Crystal, Space group, Functional, Long-wavelength refractive index, Electronic contribution to the dielectric constant, Real refractive index (589 nm), Long-wavelength Δn, Birefringence Δn at 589 nm, Abbe number
tetragonal yttrium oxyiodide (YOI), "P4/nmm, no. 129", r2SCAN shifted to the HSE06 gap with spin–orbit coupling, 2.12, 4.50, 2.19, 0.121, 0.137, 25